When CaCuF6 in R-3, no. 148 ((0001) biaxial strain, ε = -0.8%) is calculated with PBEsol, the magnetic moment is 0.12 μB per atom.
We ran PBEsol on Fr2MnI2Cl4 in I4/mmm, no. 139 ((001) biaxial strain, ε = -0.5%) and found that its magnetic moment is 0.33 μB per atom.